Calculated properties

| crystal | space group | case | functional | remark | result |
|---|---|---|---|---|---|
| LiTlCl4 | C2/m | - | PET-OMat-S+D3(BJ) (machine-learned potential) | - | volume 23.9 Å³ per atom |
| Hg4SrBiAs | R3m | 1 + 1 superlattice | HSE06 | - | density of states within about 0.4 eV of the Fermi level 0.284 states/eV per atom |
| CdHgOTe | P-4 | 2 + 2 superlattice | SevenNet-l3i5 (machine-learned potential) | doubtful: it relaxed to a cell whose proportions differ from the given one's by over 8% | shear modulus (Hill average) 10.79 GPa; Young's modulus (Hill average) 30.49 GPa; Poisson's ratio (Hill average) 0.414; longitudinal speed of sound in a polycrystal 3.118 km/s; transverse speed of sound in a polycrystal 1.196 km/s; elastic Debye temperature 137.9 K |
| MoNi3Cu4 | P-4m2 | - | BLYP | doubtful: it includes the strain energy of another functional's geometry | formation energy 0.18 eV per atom |
| W3Pb | Pm-3n | - | AM05 | - | reflectance at 589 nm 55.99 %; refractive index at 589 nm 4.479; extinction coefficient at 589 nm 3.269; refractive index at 193 nm 1.855; extinction coefficient at 193 nm 2.402 |
| PdCuTe2Se2 | P2 | 4 + 4 superlattice | SevenNet-0 (machine-learned potential) | - | volume 23.4 Å³ per atom |
| Ga4P2SbAs | Pm | 2 + 2 superlattice | AM05 | - | volume 23.2 Å³ per atom |
| NbP2 | C2/m | - | TM | - | volume 15.7 Å³ per atom |
| LaPd2SbP | P4/nmm | - | PET-OMat-S (machine-learned potential) | - | bulk modulus 103 GPa |
| Mg4Y6AlZn | P2/c | 2 + 2 superlattice | r2SCAN | - | volume 25.9 Å³ per atom |
| TiRh4ZnCdAl | P4mm | 2 + 2 superlattice | PET-MAD-S 1.6 (machine-learned potential) | - | bulk modulus 179 GPa |
| NaLiPbGeCl6 | R3 | - | HSE06 | - | formation energy -1.36 eV per atom |
| Pt2Pd2Fe3Co3 | Pmn21 | 2 + 2 superlattice | MACE-MPA-0 (machine-learned potential) | - | shear modulus (Hill average) 60.51 GPa; Young's modulus (Hill average) 162.6 GPa; Poisson's ratio (Hill average) 0.343; longitudinal speed of sound in a polycrystal 4.649 km/s; transverse speed of sound in a polycrystal 2.271 km/s; elastic Debye temperature 319.7 K |
| α-AgGaO2 | R-3m | - | PBEsol | doubtful | hole mass (harmonic mean over directions) 0.648 m_e |
| TaMoCr2C2 | Pm | - | OFR2 | - | density of states within about 0.4 eV of the Fermi level 0.762 states/eV per atom |
| ZrTiTe4 | P2/m | - | rev-vdW-DF2 | - | volume 28.1 Å³ per atom |
| In2BrCl | Pmmn | 4 + 4 superlattice | evGW0@r²SCAN | - | computed band gap 1.96 eV |
| PtTeS | P3m1 | - | r²SCAN+rVV10 | - | density of states within about 0.4 eV of the Fermi level 0.272 states/eV per atom |
| Cd3S2Se | Cc | - | HSE06 | - | median energy of the optical transitions 6.481 eV |
| Ba4ZnCd | P4/mmm | 1 + 1 superlattice | PET-OMAD-S (machine-learned potential) | - | formation energy -0.14 eV per atom |
| AgAuAl2S4 | P3m1 | 1 + 1 superlattice | PBEsol | - | hole mass (harmonic mean over directions) 0.763 m_e |
| Cs2Cd2SbBi | P4mm | - | PET-OMat-S (machine-learned potential) | - | shear modulus (Hill average) 8.51 GPa; Young's modulus (Hill average) 21.42 GPa; elastic constant C11 34.03 GPa; elastic constant C12 6.95 GPa; elastic constant C13 8.91 GPa; elastic constant C33 18.93 GPa |
| Ti2Ir2SiGe | Pmn21 | - | HSE06 | - | formation energy -1.00 eV per atom |
| SrHgBi | P63mc | - | PBEsol | - | density of states within about 0.4 eV of the Fermi level 0.476 states/eV per atom; elastic constant C11 53.05 GPa; elastic constant C12 69.27 GPa; elastic constant C13 19.09 GPa; elastic constant C33 35.15 GPa; elastic constant C44 18.36 GPa |